Calculated properties

Formula  Symmetry  Method  Remark  Energy of mixing from CdBeSSe and CdMgSSe in the Pmn21 structure [meV/atom]
Cd2MgBeS2Se2  Pm  HSE  doubtful: it includes the strain energy of another functional's geometry  18.33